Computed values

crystal  method  remark  migration barrier of the Cu interstitial or interstitialcy (along [11-3]) [eV]
Cu diffusing along the Σ11 (332)[1-10] STGB of fcc Al  PBEsol  the same calculation in r2SCAN missed its lab check; may depend on the cell's width  1.39